Simulation summary

Formula  Symmetry  Functional  Result
Na₂Th(PO₄)₂  C2/c  r²SCAN  electrons per atom (filled shells, Th 6d) 1.4; band centre from the valence band top (filled shells, Th 6d) -3.54 eV; electrons per atom (filled shells, Th 5f) 0.6; band centre from the valence band top (filled shells, Th 5f) -2.13 eV; electrons per atom (filled shells, P 3p) 1.0; band centre from the valence band top (filled shells, P 3p) -4.76 eV
SnGeO₃  P2₁/c  r2SCAN+rVV10  electrons per atom (filled shells, Sn 5s) 1.7; band centre from the valence band top (filled shells, Sn 5s) -3.91 eV; electrons per atom (filled shells, Sn 5p) 1.1; band centre from the valence band top (filled shells, Sn 5p) -3.09 eV; electrons per atom (filled shells, Ge 4s) 0.5; band centre from the valence band top (filled shells, Ge 4s) -8.79 eV
Ba₂Mg₄GaGe₃  P-4m2  r²SCAN  electrons per atom (filled shells, Ge 4s) 1.7; band centre from the Fermi level (filled shells, Ge 4s) -7.93 eV; electrons per atom (filled shells, Ge 4p) 4.1; band centre from the Fermi level (filled shells, Ge 4p) -1.65 eV
LaPt₃S₄  Pm-3n  r²SCAN  electrons per atom (filled shells, La 5d) 1.9; electrons per atom (filled shells, La 4f) 0.3; band centre from the Fermi level (filled shells, La 4f) -2.76 eV; electrons per atom (filled shells, Pt 5d) 8.8; band centre from the Fermi level (filled shells, Pt 5d) -3.52 eV; electrons per atom (filled shells, S 3p) 4.4